According to r2SCAN, the Ba-Mg-Au-In compound Ba2MgAu3In4 (space group P-4m2) has an average volume of barium atoms by Bader partitioning of 27.9 Å3, an average volume of magnesium atoms by Bader partitioning of 9.2 Å3, an average volume of gold atoms by Bader partitioning of 31.2 Å3 and an average volume of indium atoms by Bader partitioning of 27.3 Å3. According to r2SCAN+rVV10, Al2GeTe4 (space group I-4) has an average volume of aluminum atoms by Bader partitioning of 8.7 Å3, an average volume of germanium atoms by Bader partitioning of 25.6 Å3 and an average volume of tellurium atoms by Bader partitioning of 47.4 Å3. According to r2SCAN+rVV10, GeSeTe (space group C2/m) has an average volume of germanium atoms by Bader partitioning of 17.7 Å3, an average volume of tellurium atoms by Bader partitioning of 36.1 Å3 and an average volume of selenium atoms by Bader partitioning of 33.1 Å3. According to r2SCAN+rVV10, FrGa3Cl8 (francium gallium chloride) (space group C2/m) has an average volume of francium atoms by Bader partitioning of 43.6 Å3, an average volume of gallium atoms by Bader partitioning of 15.8 Å3 and an average volume of chlorine atoms by Bader partitioning of 33.1 Å3. At the r2SCAN+rVV10 level, KTbIn2Cl6 (space group R3) shows an average volume of potassium atoms by Bader partitioning of 20.9 Å3, an average volume of terbium atoms by Bader partitioning of 15.6 Å3, an average volume of indium atoms by Bader partitioning of 33.8 Å3 and an average volume of chlorine atoms by Bader partitioning of 33.7 Å3. At the r2SCAN+rVV10 level, Ag2BaS2Se2Si (space group C2) shows an average volume of silver atoms by Bader partitioning of 21.6 Å3, an average volume of barium atoms by Bader partitioning of 26.4 Å3, an average volume of silicon atoms by Bader partitioning of 6.8 Å3, an average volume of selenium atoms by Bader partitioning of 30.9 Å3 and an average volume of sulfur atoms by Bader partitioning of 27.6 Å3. At the r2SCAN+U level, brackebuschite (HMnO9Pb2V2) shows an average volume of lead atoms by Bader partitioning of 20.7 Å3, an average volume of manganese atoms by Bader partitioning of 7.8 Å3, an average volume of vanadium atoms by Bader partitioning of 7.4 Å3, an average volume of oxygen atoms by Bader partitioning of 14.3 Å3 and an average volume of hydrogen atoms by Bader partitioning of 1.4 Å3. According to r2SCAN, ScIr3Ge7 (scandium iridium germanide) (space group R-3c) has an average volume of scandium atoms by Bader partitioning of 11.7 Å3, an average volume of iridium atoms by Bader partitioning of 21.2 Å3 and an average volume of germanium atoms by Bader partitioning of 15.1 Å3. According to r2SCAN+rVV10, ordered FrIn0.5Ga0.5Cl3 (space group Fm-3m) has an average volume of francium atoms by Bader partitioning of 42.5 Å3, an average volume of indium atoms by Bader partitioning of 13.7 Å3, an average volume of gallium atoms by Bader partitioning of 19.9 Å3 and an average volume of chlorine atoms by Bader partitioning of 31.6 Å3. At the r2SCAN+rVV10 level, Hg4Te2SeS (space group I-42m) shows an average volume of mercury atoms by Bader partitioning of 28.1 Å3, an average volume of tellurium atoms by Bader partitioning of 38.1 Å3, an average volume of selenium atoms by Bader partitioning of 31.6 Å3 and an average volume of sulfur atoms by Bader partitioning of 27.1 Å3. According to r2SCAN, La2In (space group Cmcm) has an average volume of lanthanum atoms by Bader partitioning of 29.1 Å3 and an average volume of indium atoms by Bader partitioning of 37.1 Å3. At the r2SCAN level, CaRuSb2 (calcium ruthenium antimonide) (space group P4/nmm) shows an average volume of calcium atoms by Bader partitioning of 14.3 Å3, an average volume of ruthenium atoms by Bader partitioning of 20.5 Å3 and an average volume of antimony atoms by Bader partitioning of 31.4 Å3. At the r2SCAN level, Br3Li6N (space group P2_1/c) shows an average volume of lithium atoms by Bader partitioning of 3.9 Å3, an average volume of nitrogen atoms by Bader partitioning of 30.6 Å3 and an average volume of bromine atoms by Bader partitioning of 41.2 Å3. According to r2SCAN, the Ca-Zn-Al compound Ca5Zn4Al (space group P4/mmm) has an average volume of calcium atoms by Bader partitioning of 15.4 Å3, an average volume of zinc atoms by Bader partitioning of 33.3 Å3 and an average volume of aluminum atoms by Bader partitioning of 36.4 Å3. According to r2SCAN, Cu15Si4-type Ge4Li15 has an average volume of lithium atoms by Bader partitioning of 4.0 Å3 and an average volume of germanium atoms by Bader partitioning of 60.9 Å3. At the r2SCAN level, ordered SrIn1.5Ga2Al0.5 (space group P-4m2) shows an average volume of strontium atoms by Bader partitioning of 20.8 Å3, an average volume of indium atoms by Bader partitioning of 26.9 Å3, an average volume of gallium atoms by Bader partitioning of 24.9 Å3 and an average volume of aluminum atoms by Bader partitioning of 18.9 Å3.